Calculated properties

| compound | system | functional | remark | result |
|---|---|---|---|---|
| amorphous SiO2 with 1.4 free OH per nm² | ligand transfer O* + Htfac → O-H* + tfac* (tfac = trifluoroacetylacetonate), which hands tfac to a top Si atom (originally bonded to 4 O), 1.45 nm^2 surface supercell | rev-vdW-DF2//r2SCAN+rVV10 | not checked against measurements; one patch of a glass that a learned potential made; other bonds change too; the site is in a strained three-membered ring; the surface is metastable, as it has a lower form | reverse activation barrier, Ea,rev 1.33 eV |
| Si(111), with one H on each top Si atom | etch step (*Si)GeCl3 + H(g) → *Si• + GeHCl3(g) (H• breaking the last Ge-Si back bond, from the Ge side), 1.15 nm² cell | rev-vdW-DF2//r2SCAN+rVV10 | r2SCAN+rVV10 missed its lab check on barriers; its electronic state is in doubt; semilocal DFT tends to lower or remove radicals' barriers; the saddle covers only a later part of the step; the saddle covers only part of the step | reverse activation barrier relative to the adsorbed products 0.44 eV |
| an O vacancy near the interface of amorphous Al2O3 on amorphous InGaZnO4 | 1.4 Å into the amorphous Al2O3 from interface 2, total charge +1, reaction: H in the O vacancy → the vacancy + H on a nearby anion | HSE06 | one path at one site in one model; may include a change elsewhere in the stack; more than one step, with one saddle converged; the products have a lower arrangement; not checked against measurements | reverse energy barrier 1.01 eV |
| O₂Si-back-bonded Si dangling bond near the SiO2/Si(110) interface | 1.4 Å into the amorphous SiO2 from interface 1, total charge 0, reaction: Si• + NH3 → Si-NH2 + H | LC-ωPBE | one path at one site in one model; the released atom ends up bonded, not free; an end point may not be fully relaxed; more than one step, with one saddle converged; the path dips below its end; not checked against measurements | reverse energy barrier 0.62 eV |
| Si0.5Ge0.5(100)-(2×1) with its dimer atoms each bearing one Cl | etch step (*Ge)(*Si)SiCl2 + HCl(g) → (*Si)SiCl3 + *GeH (HCl breaking the Si-Ge back bond; once the site has reacted with 1 HCl), 1.22 nm^2 surface supercell | RPBE//r2SCAN+rVV10 | r2SCAN+rVV10 missed its lab check on barriers; includes the strain of a crowded layer; one random arrangement of the alloy; other bonds change too | reverse activation barrier, Ea,rev 0.82 eV |
| hydrogen-passivated (2×1) reconstruction of the germanium (001) surface, outside the reaction site | reaction SiH3* + H* → SiH2* + H2(g) (elimination from an adsorbed fragment; the group's H leaves with the other site's H) at the two atoms of one dimer (Ge-SiH3 and Ge-H), periodic surface cell, 2.56 nm² | HSE06-D3(BJ)//r2SCAN+rVV10 | not checked against measurements; a spin crossing wasn't calculated; the path's product lies well above the lowest | Ea,rev (from adsorbed products) 0.11 eV |
| a-InGaZnO4 surface, OH coverage 6.9 nm⁻² | etch step *In + *OH + HF(g) + H2O(g) → *In-F + H2O(g) + H2O(g) (HF turning OH into H2O, with H2O as the proton's relay, with its F going to In), 1.16 nm^2 surface supercell | RPBE//r2SCAN+rVV10 | not checked against measurements; a barrierless path may exist; a higher saddle may lie on the way; one patch of a glass that a learned potential made; the saddle covers only a later part of the step; the saddle covers only part of the step; the surface is metastable, as it has a lower form | reverse activation barrier relative to the adsorbed products 0.20 eV |
| an O vacancy near the interface of amorphous Al2O3 on amorphous InGaZn4O7 | 1.3 Å into the amorphous Al2O3 from interface 2, total charge +1, reaction: H in the O vacancy → the vacancy + H on a nearby anion | HISS | one path at one site in one model; the products have a lower arrangement; not checked against measurements | reverse energy barrier 0.35 eV; energy of reaction (final minus initial state) 1.70 eV |
| trivalent silicon center bonded to one Si and two O atoms near the interface in SiO2-covered Si0.75Ge0.25(110) strained to match Si | 1.4 Å into the amorphous SiO2 from interface 1, total charge 0, reaction: Si• + NH3 → Si-NH2 + H | LC-ωPBE | one path at one site in one model; the released atom ends up bonded, not free; an end point may not be fully relaxed; more than one step, with one saddle converged; the path dips below its end; not checked against measurements | reverse energy barrier 0.58 eV |